{"formula": "BaAg2SiSe2S2", "sg": "C2", "xc": "r²SCAN+SOC", "valence-band spin-splitting energy [meV]": 0.00, "spin-splitting parameter α of the valence band [eV Å]": 0.09, "CB spin splitting [meV]": 0.00}
{"formula": "BaCu2Sb2Se6", "sg": "P-1", "xc": "r²SCAN+SOC", "valence-band spin-splitting energy [meV]": 0.00, "spin-splitting parameter α of the valence band [eV Å]": 0.00, "CB spin splitting [meV]": 0.00, "spin-splitting strength α in the conduction band [eV Å]": 0.00}
{"formula": "KMgScCl6", "sg": "P-31c", "xc": "r²SCAN+SOC", "valence-band spin-splitting energy [meV]": 0.00, "spin-splitting parameter α of the valence band [eV Å]": 0.00, "CB spin splitting [meV]": 0.00, "spin-splitting strength α in the conduction band [eV Å]": 0.00}
{"formula": "NH4NaS", "sg": "R-3m", "xc": "r²SCAN+SOC", "valence-band spin-splitting energy [meV]": 0.00, "spin-splitting parameter α of the valence band [eV Å]": 0.00, "CB spin splitting [meV]": 0.00, "spin-splitting strength α in the conduction band [eV Å]": 0.00}
{"formula": "NaY3F10", "sg": "Fm-3m", "xc": "r²SCAN+SOC", "valence-band spin-splitting energy [meV]": 0.00, "spin-splitting parameter α of the valence band [eV Å]": 0.00, "CB spin splitting [meV]": 0.00, "spin-splitting strength α in the conduction band [eV Å]": 0.00}
{"formula": "Li2(N2H4)(BH4)2", "sg": "P212121", "xc": "r²SCAN+SOC", "valence-band spin-splitting energy [meV]": 0.00, "CB spin splitting [meV]": 0.00}
{"formula": "Mg2AlVO6", "sg": "R3", "xc": "r²SCAN+SOC", "valence-band spin-splitting energy [meV]": 20, "CB spin splitting [meV]": 8}
{"formula": "Li2Ge3Br8", "sg": "C2/m", "xc": "r²SCAN+SOC", "valence-band spin-splitting energy [meV]": 0.00, "spin-splitting parameter α of the valence band [eV Å]": 0.00, "CB spin splitting [meV]": 0.00, "spin-splitting strength α in the conduction band [eV Å]": 0.00}